First-principles data

## orthorhombic Cr₂RuSb₆ (Pbca)
r2SCAN+rVV10 results
volume: 23.0 Å³/atom

## Lu6CdSnO12 (R3)
HSE06 results
volume: 13.4 Å³/atom

## MnP-type IrSi
r2SCAN results
magnetic moment: 0.00 μB/atom

## monoclinic O₆ScTi₃ (C2/m)
r2SCAN+U results
volume: 11.5 Å³/atom

## tetragonal Al₂Ge₂MgMn₃ (P4̄m2)
r2SCAN results
shear modulus: 44 GPa
Young's modulus: 109 GPa

## orthorhombic Al₂F₄Se (Amm2)
r2SCAN+rVV10 results
density: 3.16 g/cm³
energy above competing phases: 42 meV/atom
cohesive energy: 5.13 eV/atom

## trigonal B₂MnO₈Si₂ (P321)
r2SCAN+U results
density: 3.30 g/cm³
energy above competing phases: 42 meV/atom

## trigonal Al₂Mn₃V (P3̄m1)
r2SCAN results
largest atomic moment: 3.47 μB
magnetisation: 1.10 T
size of the spin polarisation at Fermi level: 23 %

## tetragonal Al₂GaNi₄ (I4/mmm)
derived from r2SCAN and from the RPA on formation and cohesion (on r2SCAN's orbitals) results
disagreement between the RPA's formation energy and the functional's: 0.02 eV per atom

## triclinic As₂SeSn₄ (P1̄)
r2SCAN+rVV10 results
density: 6.69 g/cm³
energy above competing phases: 59 meV/atom
cohesive energy: 3.38 eV/atom
states at Fermi level: 0.39 per eV per atom

## In2WO3 (P-1)
r2SCAN results
formation energy: -1.54 eV/atom

## orthorhombic CrGdNiSi₄Sm (Pmmn)
r2SCAN results
Young's modulus: 179 GPa

## trigonal C₃Cr₄Nb₂ (P3̄m1), no spin
r2SCAN results
volume: 11.0 Å³/atom

## hexagonal CKN (P6₃mc)
r2SCAN results
density: 1.17 g/cm³
energy above competing phases: 196 meV/atom
cohesive energy: 4.72 eV/atom
lab value: CKN (cubic, Fm-3m): density 1.52 g/cm³ (298 K)

## tetragonal Ba₃F₄P₂ (P4/mmm)
r2SCAN results
shear modulus: 22 GPa
Young's modulus: 57 GPa

## ZrMn2FeRh4Ga2 (C2/m)
r2SCAN results
largest atomic moment: 3.81 μB
magnetisation: 0.00 T
size of the spin polarisation at Fermi level: 0.00 %
lead of parallel spins over the best other order: -30 meV per magnetic atom

## monoclinic As₂Mg₃P₂Y₂ (Pm)
r2SCAN+rVV10 results
computed band gap: 1.05 eV

## rhombohedral Fe₃Mn₄Sb₃ (R3m)
r2SCAN+rVV10 results
volume: 17.4 Å³/atom

## trigonal Mn₃RuSb₄ (P3̄m1)
r2SCAN+rVV10 results
formation energy: -0.23 eV/atom

## tetragonal CrMnO₂ (I4̄2d)
r2SCAN+U results
magnetic moment: 0.00 μB/atom

## tetragonal O₇Sb₂Zr₂ (P4₂/ncm)
HSE06 results
computed band gap: 2.20 eV

## monoclinic Co₄O₁₀PV (C2)
HSE06 results
mean altermagnetic splitting in HSE06: 0.087 eV

## monoclinic Ca₂CuIn (C2/m)
r2SCAN results
magnetic moment: 0.00 μB/atom

## La2AlO4 (P-1)
r2SCAN results
magnetic moment: 0.00 μB/atom

## tetragonal FeLaN₂ (I4̄2d)
HSE06 results
computed band gap: 2.01 eV

## (201)-oriented monoclinic Fe₄H₂K₂Mn₇O₂₂ surface (C2/m)
r2SCAN+U results
surface energy: 0.91 J/m2

## (331)-oriented cubic Cs₂O surface (Fm3̄m)
r2SCAN results
surface energy: 0.15 J/m2

## rhombohedral AlBe₁₅O₂₈Sb₅ (R3m)
r2SCAN results
volume: 9.4 Å³/atom

## distorted infinite-layer CaFeO₂
r2SCAN+U results
computed band gap: 2.28 eV

## monoclinic MnO₅ScV (C2/c)
r2SCAN+U results
volume: 13.3 Å³/atom

## monoclinic Ba₂SiTe₄ (P2₁/m)
r2SCAN results
bulk modulus: 23 GPa

## AlB (P-6m2)
r2SCAN results
density: 2.98 g/cm³
energy above competing phases: 27 meV/atom
cohesive energy: 4.91 eV/atom
states at Fermi level: 0.19 per eV per atom